Computed values

Compound & Symmetry & Method & Remark & Result \\
\hline
(102)-oriented AlZn surface & P4/nmm & PET-MAD, on structures that it relaxed and DFT didn't & on (102), nearest to Al & MLIP activation barrier Ea for H2O dissociation from the gas phase at MLIP-optimized geometries 0.32 eV; MLIP activation barrier Ea for dissociation of adsorbed H2O at MLIP-optimized geometries 0.68 eV; transition-state energy for H2O dissociation (MLIP energies and geometries) 0.32 eV; H2O dissociation final-state energy EFS (adjacent fragments, ML potential energies and geometries) -0.50 eV \\
(01-12)-oriented delafossite CoCuO2 surface & R-3m & PET-MAD, on structures that it relaxed and DFT didn't & on (01−12), with the saddle 0.62 eV below the gas & MLIP activation barrier Ea for H2O dissociation from the gas phase at MLIP-optimized geometries 0.00 eV \\